Simulation summary

| Crystal | Space group | System | Method | Remark | Result |
|---|---|---|---|---|---|
| SrTiO<sub>3</sub> perovskite | - | (111) film at -2% biaxial strain, space group P-1, pseudocubic axes a ≤ b ≤ c, single domain at 0 K and fixed strain | r2SCAN+rVV10 with PBEsol's Born charges and ε∞ | this method missed its lab check; functionals disagree over twofold along one direction; omits the quantum motion that keeps real SrTiO3 non-polar | mean static permittivity 292; static permittivity normal to the film 454; static permittivity along a 304; static permittivity along b 297; static permittivity along c 276 |
| β-trisilicon tetranitride | - | Ge-for-N substitution, in its lowest form at each charge | HSE | not checked against measurements | relaxation volume (charge +1, Fermi level at the valence band top) 16.5 Å³; relaxation volume (charge +1, Fermi level at the conduction band bottom) 18.7 Å³; slope of the formation energy with tensile biaxial strain in the (001) plane (charge +1, Fermi level at the valence band top) -703 meV/%; slope of the formation energy with tensile strain under uniaxial stress along [100] (charge +1, Fermi level at the valence band top) -203 meV/% |
| layered hexagonal AlN alloyed with Sc (41.7% of the cation sublattice), flat layers imposed | - | clamped to the wurtzite phase's (0001) plane at +1% biaxial strain, one quasi-random Al28Sc20N48 cell | GGA-PBEsol | not checked against measurements | lattice constant a 3.351 Å; lattice constant c 4.414 Å |
| wolfram | Im-3m, no. 229 | Cu impurity on the (110) surface, unreconstructed, with the step along [1-11], on the vicinal (5 4 -1) surface with terraces 11.6 Å wide, one Cu per 8.2 Å of step, with Cu in place of a top-layer W atom at the step's foot | GGA-PBEsol | - | height above the unrelaxed step edge -2.11 Å; offset from the unrelaxed step edge towards the lower terrace 1.44 Å; shortest Cu-W distance 2.67 Å |
| one excess Ni atom in hydrogenated a-SiCN at 39 at.% H | - | charge +2, mean over cells' lowest sites | r²SCAN | this method missed its lab check; the glass is a bond-switching model | distance from Ni to its nearest atom 1.75 Å |
| gaseous FeI | - | name: iron monoiodide | ωB97M-V//ωB97X-D3(BJ) | a ground state's spin is unsure | Fe 4s share of the orbital emptied by vertical ionization 66 %; I 5p share of the orbital emptied by vertical ionization 20 %; share of the orbital emptied by vertical ionization that lies outside the free atoms' occupied shells 11 %; root-mean-square radius of the orbital emptied by vertical ionization 2.0 Å |
| Si_ad on Si-terminated C40-TaSi<sub>2</sub>(10-11) | - | top atoms shifted to the lowest form found in the cut's own cell | r2SCAN + transition-state theory with r2SCAN vibrations | this method missed its lab check on pure metals' adatoms | log10 of the defect's own diffusion coefficient in cm²/s at 300 °C (along [010]) -6.6; log10 of the surface mass-transport diffusivity δD in cm³/s at 100 °C (along [010], stoichiometric crystal) -19.8; log10 of the surface mass-transport diffusivity δD in cm³/s at 300 °C (along [010], stoichiometric crystal) -16.5; log10 of the surface mass-transport diffusivity δD in cm³/s at 400 °C (along [010], stoichiometric crystal) -15.6 |
| CF adsorbed on Ir(111), with a quarter layer of O in fcc hollows (2×2) | - | coverage 0.98 per nm², intact | rev-vdW-DF2 | not checked against measurements; at best metastable, as a reacted form is lower in r2SCAN+rVV10; a bond of the surface opens | adsorption energy (negative if bound) -5.42 eV |
| Al self-diffusion along the Σ5 (001) twist grain boundary in fcc Al | - | - | GGA-PBEsol | the same calculation in r2SCAN missed its lab check | activation energy including any defect formation (along [310]) 0.58 eV; activation energy including any defect formation (along [-130]) 0.61 eV; activation energy in the easiest direction minus the bulk's -0.81 eV |
| monoclinic β polymorph of Ga<sub>2</sub>O<sub>3</sub> (C2/m) with Ga-site Ti doping (site fraction 8.33%, dopant density 3.2×10²¹/cm³) | - | periodic array of neutral dopants, site beside 6 O, at the undoped r2SCAN lattice, no spin-orbit coupling | r²SCAN | the same calculation in HSE06 missed its lab check; the band is ill-defined, so it's taken as rigid; dopant states pin the Fermi level, so the carrier count is an estimate | Fermi level above the valence band edge 3.504 eV; rise of the absorption edge 0.540 eV |
| gas-phase dissociative ionization e⁻ + GaEt2 → GaEt + C2H5⁺ + 2 e⁻ | - | - | B2GP-PLYP-D3(BJ)//ωB97X-D3(BJ) | not checked against measurements | thermochemical threshold energy at 0 K 9.32 eV |
| H atom transfer from adsorbed CH<sub>3</sub>CH<sub>2</sub>CH<sub>2</sub>CH to the Si-terminated Mo<sub>3</sub>Si(110) surface, leaving CH<sub>3</sub>CH<sub>2</sub>CH<sub>2</sub>C* | - | - | rev-vdW-DF2 | not checked against measurements | reaction energy (each species adsorbed separately) 0.20 eV |
| the gas-phase dissociative ionization e⁻ + CaBr → Ca + Br⁺ + 2 e⁻ | - | - | PBE0-D3(BJ)//ωB97X-D3(BJ) | not checked against measurements | thermochemical threshold energy at 0 K 15.44 eV |
| IGZO | R3m, no. 160 | vanadium-for-Ga substitution, ordered model, charge +2, no free-carrier scattering, 1e20 defects/cm³, averaged over directions | r2SCAN + T-matrix and Boltzmann transport | this method missed its lab check on dopants that give free carriers; the real, disordered material conducts heat much less well | lattice thermal conductivity at 300 K (with only the defect's mass change) 24.6 W/(m K) |
| WAl4 | Cm | - | r2SCAN+rVV10//rev-vdW-DF2 | - | formation energy -0.1 eV per atom |
| α-quartz SiO2 | P3221 | As on Si's site next to B on Si's site, charge +1, spin 1/2, about C1 symmetry, nucleus: B with 4 O at 1.38 to 1.51 Å, part of the defect, 1.49 Å from the atom with the most spin | r2SCAN on HSE06 geometries | HSE06, which gave the structure, may spread the hole too far | quadrupole coupling eQVzz/h of ¹¹B -1.17 MHz; net spin on the atom (in its Voronoi cell) -0.017 electrons |
| Sc3MgRu2 | P4/mmm | averaged over orientations, single crystal with fully diffuse surfaces | PBEsol + a Boltzmann size-effect model | not checked against measurements; its bulk resistivity comes from a calculation that missed its lab check | square-wire resistivity at 295 K (5 nm wide) 38.1 μΩ cm; square-wire resistivity at 295 K (10 nm wide) 25.0 μΩ cm; square-wire resistivity at 295 K (20 nm wide) 18.4 μΩ cm; square-wire resistivity at 295 K (50 nm wide) 14.6 μΩ cm |
| SiMe4 adsorbed on hydroxylated monoclinic ZrO2(-111), with 4.5 bridging OH per nm² | - | coverage 0.75 per nm², intact | r2SCAN+rVV10 | - | net Bader charge on the adsorbate 0.00 e; vacuum level shift on adsorption -0.13 eV |
| germanium | Fd-3m, no. 227 | in tension along [111], other stresses relaxed | r²SCAN | - | strain energy (at 1% tensile strain) 1.1 meV/atom; strain energy (at 2.5% tensile strain) 6.8 meV/atom; strain energy (at 5% tensile strain) 25.6 meV/atom; strain energy (at 7.5% tensile strain) 54.8 meV/atom; strain energy (at 10% tensile strain) 92.3 meV/atom; strain energy (at 12.5% tensile strain) 136.4 meV/atom |
| InSb | F-43m | coherent twin boundary on (111), a rotation twin | r²SCAN | not checked against measurements | fault energy 16.7 mJ/m²; fault energy before relaxation 17.1 mJ/m² |
| the gas-phase dissociative electron attachment e⁻ + HiPr-fmd → (CH3)2CHNCHNH⁻ + iPr | - | parent molecule: N,N'-diisopropylformamidine | B2GP-PLYP-D3(BJ)//ωB97X-D3(BJ) | not checked against measurements | thermochemical threshold energy at 0 K 1.48 eV |
| SiI<sub>3</sub>OH* dissociation to SiI<sub>3</sub>* + OH* on Si-terminated WSi<sub>2</sub>(112) (tetragonal phase) | - | - | rev-vdW-DF2 | this method missed its lab check; a lower path, on which other bonds change too, may exist; only an estimate, as no saddle converged; further bonds break past the saddle | activation barrier from the adsorbed reactant 0.31 eV; energy of the transition state relative to the gas-phase reactant -0.51 eV |
| aluminium nitride | - | Ru-for-Al substitution | DD-RSH-CAM | less sure for a partly filled d or f shell | transition level above valence band (+3/+2) 0.41 eV; transition level below conduction band (+3/+2) 5.98 eV; transition level above valence band (+2/+1) 1.25 eV; transition level below conduction band (+2/+1) 5.15 eV; transition level above valence band (+1/0) 3.23 eV; transition level below conduction band (+1/0) 3.17 eV |
| fluorinated m-HfO<sub>2</sub>(-111) with 18.3 F/nm² | - | ligand transfer F* + AlCl(CH3)2 → Cl* + AlF(CH3)2, which hands Cl to a top Hf atom (originally bonded to 5 F and 3 O; already with 1 Cl in place of as many F), 1.31 nm² cell | ωB97M-V//r2SCAN+rVV10 | not checked against measurements; the ligand ends on another atom; the starting surface has a lower form; the surface is metastable, as it has a lower form | reaction energy (from the separated reactants to the separated products) 0.09 eV; desorption energy of the gaseous product 1.01 eV |
| tetragonal (P42/nmc) Hf<sub>0.5</sub>Zr<sub>0.5</sub>O<sub>2</sub> co-doped with 12.5 at.% Sc and 12.5 at.% Nb (cation basis) | - | stress-free, one quasi-random Hf12Zr12Sc4Nb4O64 cell | HSE | not checked against measurements; the tetragonal cell is distorted, and is tetragonal only on average | shortest edge of the pseudocubic cell 5.058 Å; middle edge of the pseudocubic cell 5.061 Å; longest edge of the pseudocubic cell 5.215 Å |
| cubic diindium trioxide | - | complex formed by a H interstitial defect and an Al-for-In substitution, charge +1, C1 symmetry, local vibrational mode: the highest of 4, mainly a stretch of O-H | r²SCAN | rough, as the stretch pulls hard on its neighbours | harmonic wavenumber 3423 cm-1; harmonic wavenumber (D in place of the defect's H) 2491 cm-1; harmonic wavenumber (¹⁸O in place of ¹⁶O at an O 0.98 Å from the defect's H) 3412 cm-1 |
| scandium monosilicide | Cmcm, no. 63 | Si vacancy defect | r2SCAN + transition-state theory with r2SCAN vibrations | this method missed its lab check on diffusion in compounds | log10 of the defect's own diffusion coefficient in cm²/s at 300 °C (along c) -8.3 |
| wurtzite AlN doped with 16.7% Lu on the cation sites | - | (0001) film at -1% biaxial strain, one quasi-random Al40Lu8N48 cell, lowest unconstrained path found for polarization reversal in 48 formula units | r2SCAN+rVV10 | - | volume per cation site (at the transition state) 22.77 Å³; c/a ratio (at the transition state) 1.643; computed band gap (at the transition state) 3.6 eV |
| yttrium platinum silicide (YPt<sub>2</sub>Si) | Pnma, no. 62 | r2SCAN structure, axes c < b < a | LAK + Boltzmann transport with a constant mean free path | not checked against measurements | transverse orbital magnetoresistance Δρ/ρ (averaged over three axes, with field times mean free path at 100 T nm) 1.5 %; transverse orbital magnetoresistance Δρ/ρ (averaged over three axes, with field times mean free path at 1000 T nm) 47 %; longitudinal orbital magnetoresistance Δρ/ρ (averaged over three axes, with field times mean free path at 100 T nm) 1.0 %; longitudinal orbital magnetoresistance Δρ/ρ (averaged over three axes, with field times mean free path at 1000 T nm) 27 % |
| theta-aluminum(III) oxide | - | Mg-for-Al substitution, in its lowest form at each charge | HSEsol | not checked against measurements | relaxation volume (charge +1, Fermi level at the valence band top) 6.9 Å³; relaxation volume (charge +1, Fermi level at the conduction band bottom) 14.1 Å³ |
| gallium monoarsenide | - | Cr-for-Ga substitution, charge -1, 4 unpaired electrons, no free-carrier scattering, 1e20 defects/cm³ | r2SCAN + T-matrix and Boltzmann transport | this method missed its lab check on dopants that give free carriers; the defect's scattering is probably a little low; leaves out scattering by the defect's spin or reorientation; rough, as its electronic state depends on the k-points; sensitive to a small gap between the defect's levels | reduction of the lattice thermal conductivity at 300 K 62 %; added thermal resistivity at 300 K 39 m K/kW |
| EtI adsorbed on amorphous Si2N2O with 1.7 NH2, 3.4 OH and 3.4 NH per nm² | - | coverage 0.85 per nm², intact | r2SCAN+rVV10 | one small patch, and a learned potential made the glass; the surface is metastable, as it has a lower form | shortest hydrogen bond (N-H···I, from the surface's H to the acceptor) 2.79 Å; largest change in I-C bond length on adsorption 0.012 Å; largest change in C-H bond length on adsorption 0.002 Å; largest change in C-C bond length on adsorption 0.001 Å |